Computed values

At the HSE level, MnFe3Ni6 (space group P21/m) (remark: doubtful: it includes the strain energy of another functional's geometry) shows an energy of formation of -0.2 eV per atom.
At the HSE level, ordered PbS0.5Se0.25Te0.25 (space group Pmm2) shows a computed widest gap near the Fermi level of 0.649 eV and a computed gap between filled and empty levels of 0.649 eV.
According to HSE, O substituting for N (O_N) in Sr2N2I (space group C2/c) (1 in 12) (remark: doubtful: the cells may differ in a second way, such as a distortion that only some of them made, so their differences needn't come from the stated change) has a substitution energy of -2.3 eV.
According to GGA-PBEsol, Sr substituting for Ce in Mg2CeSi2 (space group P4/mmm) (25% Sr) has a spin polarisation near the Fermi level of 45.17 %, a net spin moment of the cell of 2.182 μB and a largest spin moment on one atom of 0.701 μB.
At the MS-PBEl level, ordered Ca2Zn0.75Cd0.25Si (space group Pm-3m) (remark: doubtful: it includes the strain energy of another functional's geometry) shows an energy of mixing from Ca2ZnSi and Ca2CdSi in the Fm-3m structure of 0.370 meV/atom.
At the GGA-PBEsol level, TaNb2 (space group Cmmm) shows a density of states within about 0.2 eV of the Fermi level of 1.442 states/eV per atom, a shear modulus (Hill average) of 46.60 GPa, a Young's modulus (Hill average) of 129.3 GPa, a Poisson's ratio (Hill average) of 0.387, a longitudinal speed of sound in a polycrystal of 4.680 km/s and a transverse speed of sound in a polycrystal of 2.008 km/s.
According to r²SCAN, the RhPtCu4(110) surface (space group P4/mmm) (3.8 Å film) has a mean distance to the nearest neighbour of 2.473 Å, a distance between the film's outermost nuclei of 2.086 Å and a shortest distance between two atoms of 2.445 Å.
According to GGA-PBEsol, the (001) surface of Pt5Ni4 (space group C2/m) (15.1 Å film) has a work function of 5.0 eV.